Calculated properties

Formula	Case	Theory	Remark	Shortest distance from the molecule's H to the surface's Co [angstrom]	Q_Bader(adsorbate) [e]
bare Co(0001)	pentakis(dimethylamido)tantalum adsorbed, 0.84 nm² cell	r²SCAN+rVV10	crowded by its periodic images	2.09	0.00